compound & system & theory & remark & result \\
\hline
borosilicate glass with a 4:15 molar ratio of boron to silicon (model composition Si$_{30}$B$_8$O$_{72}$) & reaction B-O + H2O → B-OH + H-O of one molecule with one B-O bond, at one 1.36 Å bond picked for a low transition state, with the attacked B bonded to 3 O, and the leaving O to 1 B and 1 Si at an angle of 141° to the bond & r2SCAN+rVV10 & barely checked against measurements; the glass is a bond-switching model; probably about 0.2 eV too low, to judge by coupled cluster on molecules & transition state energy E$_{TS}$ (referenced to the free gas and pristine glass) 0.29 eV; activation energy relative to the molecule's lowest-energy state next to the bond 0.87 eV \\
GaN(0001) surface with 3/4 ML NH$_2$ and 1/4 ML NH$_3$ atop Ga, after substitution of F for 1.0 NH$_2$ per nm² & reaction NH2(surface) + 1/2 F2(g) → F(surface) + 1/2 N2(g) + H2(g), 1.05 nm² cell & HSE06//r2SCAN+rVV10 & not checked against measurements; the polar slab has an unscreened field & average ΔE of reaction over the coverage range from zero to the present coverage -3.14 eV \\
Al(CH$_3$CH(CH$_2$)CH$_3$)3Cl adsorbed on the Al/Co-terminated CoAl(110) surface & - & optB88-vdW//rev-vdW-DF2 & the same calculation in rev-vdW-DF2 missed its lab check & E$_{form}$ using solid Al and CH$_4$, HCl and H$_2$ gases as references 4.52 eV \\
one V atom on free-standing monolayer 1H-MoS2 with one S vacancy in the upper face & - & rev-vdW-DF2 on r2SCAN+rVV10 geometries & not checked against measurements & top-to-bottom penetration barrier (E$_b$) from the as-landed adsorbed state 3.10 eV; bottom-to-top penetration barrier (E$_b$) from the as-landed adsorbed state 1.57 eV \\
the reaction SiH3Cl* → SiH3* + Cl* on Si-terminated Mo3Si(110) & - & r2SCAN+rVV10//rev-vdW-DF2 & not checked against measurements & reaction energy relative to isolated adsorbed species, without coadsorbate interactions 0.09 eV \\
AlN(0001), with NH2 on three in four of the top Al atoms and NH3 on the rest, carrying the product of Mo(CO)6 → Mo(CO)5* + CO & reaction Mo(CO)5* + H2 → Mo(CO)4(H2)* + CO, 1.00 nm² cell & rev-vdW-DF2//r2SCAN+rVV10 & not checked against measurements; the polar slab has an unscreened field & reaction energy with the products still adsorbed, referenced to the separated reactants 0.98 eV; energy of the separated products relative to the separated reactants 1.15 eV; desorption energy of the gaseous by-product 0.16 eV \\
reactant complex of the gas-phase abstraction Ru(C2H5)Cp(CO)2 + OH → Ru(CH3CH)Cp(CO)2 + H2O & doublet & ωB97X-D3(BJ) & - & ΔS(298 K, 1 bar) relative to separated reactants -117.8 J/(mol K); sum of Hirshfeld charges on the atoms of the first reactant 0.03 e; summed atomic spin populations Σρ_spin of the reactant 1 fragment 0.04 \\
hydroxylated anatase TiO$_2$(001) surface (4.7 terminal OH/nm²) & N atom (in C11H24HfN3; bonded to 2 C and Hf; N-C 1.45 Å, N-Hf 2.08 Å) of reacted HfCp(NMe2)3 (turned into C11H24HfN3 (with H from the slab, on O)), coverage 0.78 per nm² & r2SCAN ΔSCF on r2SCAN+rVV10 geometries & not checked against measurements; the real surface's full reconstruction is left out; other products may be lower & ΔBE(N 1s) vs. N bonded to 2 C and 1 Hf in HfCp(NMe2)3(g) -0.19 eV; N 1s XPS binding energy shift due to initial-state effects, relative to N attached to 2 C and Hf in HfCp(NMe2)3 precursor vapor 0.66 eV; N 1s binding energy shift due to final-state effects (reference: N attached to 2 C and one Hf in an isolated CpHf(NMe2)3 molecule) -0.85 eV \\
initially bare Si0.5Ge0.5(100), with buckled dimers (p(2×2)), after adsorbing 13.1 F per nm² & reaction 1/2 F2(g) → F(surface), 1.23 nm² cell & RPBE//r2SCAN+rVV10 & r2SCAN+rVV10 missed its lab check on metals; a rebuilt layer, which a real surface needn't reach; one random arrangement of the alloy & average ΔE of reaction over the coverage range from zero to the present coverage -3.92 eV; coverage-averaged reaction energy, 9.8 nm⁻² → this coverage -3.52 eV \\
bare Ru(0001) & reaction HfCp(NMe2)3 → Hf(C5H5)(NMe2)2* + NMe2* (HfCp(NMe2)3 = (cyclopentadienyl)tris(dimethylamido)hafnium) at a full inhibitor layer of C6H6 (bound by C6H6 → C6H6*; 2.5 per nm²), 1.57 nm² cell, gas at 10 Pa & transition-state theory on rev-vdW-DF2//r2SCAN+rVV10 & not checked against measurements; includes a rearrangement of the surface; the inhibitors move aside, over an unknown barrier; with estimated vibrations & decadic logarithm of the rate coefficient in s⁻¹ for reaction out of the adsorbed state at 250 °C -15.9 \\
amorphous GaZnO_x (Ga/Zn = 1/2) & O atom (bonded to 4 Zn; 3.33 Å from the defect) at an O vacancy holding one H (charge -1; as H on metal; the missing O was bonded to 4 Zn; nearest metals Zn at 1.6 Å, Zn at 1.8 Å, Zn at 1.9 Å, Zn at 2.1 Å and Zn at 2.9 Å) & LAK on r2SCAN geometries & such values missed their lab check; a learned potential made the glass; it may ionize in a larger cell; metals trap two of the electrons, and in HSE06 such forms are almost never as stable as charge +1 & ¹⁷O C_Q 1.73 MHz \\
amorphous InGaO_x (In/Ga = 1/2) & O atom (bonded to 1 In and 2 Ga; 2.72 Å from the defect) at an O vacancy holding two H (charge +2; as one H on metal and a hydroxyl; the missing O was bonded to 1 In and 2 Ga; nearest metals Ga at 1.8 Å, In at 2.1 Å, Ga at 2.2 Å, In at 3.3 Å and Ga at 3.6 Å) & r2SCAN & not checked against measurements; a learned potential made the glass; the structure isn't a minimum in HSE06; without the cell's charged background, about 0.2 eV higher per unit of positive charge; with the core hole its sign may differ & initial-state chemical shift of the O 1s binding energy from its mean in the defect-free film -0.48 eV; initial-state O 1s core-level binding energy shift relative to the same atom in the defect-free structure 0.41 eV \\